Calculated properties

Compound	Symmetry	Method	Computed band gap [eV]
Cs$_2$Cu$_2$ThTe$_4$	C2/m	HSE06	1.04
Hf5ZrN3	C2/m	HSE06	0.00